Computed values

Formula	Space group	System	measured	Functional	Result
Mg2CdO3	P-3m1	-	-	r2SCAN meta-GGA	atomic volume 10.5 Å³/atom
Na2Ca(O2)2	Immm	-	-	HSE06 hybrid DFT	calculated band gap 3.85 eV
CaZn2	P63/mmc	-	-	linear response in r²SCAN	total EPC strength 0.42
B₃N₃Sb	P3	-	-	r²SCAN+rVV10	mass per unit volume 3.34 g cm⁻³; formation energy with respect to competing phases 32 meV/atom; cohesive energy per atom 6.33 eV atom⁻¹
B₂IrO₆Sc	R3̄	-	-	r2SCAN meta-GGA	shear modulus μ 87 GPa; Young modulus 228 GPa
ordered ZnTe₀.₅S₀.₅	Pna2₁	-	ZnTe0.5S0.5 (alloy): band gap = 2.36 eV	r²SCANh	calculated smallest direct gap 2.80 eV; calculated E_g (with SOC) 2.64 eV; mass per unit volume 5.08 g cm⁻³; formation energy with respect to competing phases 39 meV/atom
BaO₆Rh₂Sn	Cmcm	temperature: 300	-	Boltzmann equation in the hybrid HSE06	direction-averaged lattice thermal conductivity κ_lat at 300 K from the HSE06 phonon BTE 12.32 W/(m·K); lowest principal lattice thermal conductivity κ_lat at T = 300 K with the HSE06 hybrid functional 3.33 W/(m·K); lattice thermal conductivity anisotropy κ_max/κ_min at 300 K (HSE06) 5.3; mean relative phonon linewidth at 300 K (HSE06) 0.8 %; coherence fraction κ_C/κ_L at 300 K (HSE06, BTE) 2.12 %
Ag₂Mo₉Se₁₁Tl₂	C2/c	-	-	HSE06 hybrid DFT	calculated band gap 1.48 eV
AlGaSe₃	Cm	-	-	HSE06 hybrid DFT	calculated smallest direct gap 2.14 eV
DyTaO4	P2/c	-	DyTaO4 (phase not stated): Young's modulus = 135.45 GPa	r2SCAN meta-GGA	shear modulus μ 79 GPa; Young modulus 204 GPa
C₇Cr₄Ti₃	R3̄m	-	-	DFT (PBEsol)	bulk elastic modulus 318 GPa
Cs₂P₂Pd	Cmcm	-	-	r²SCAN+rVV10	bulk elastic modulus 25 GPa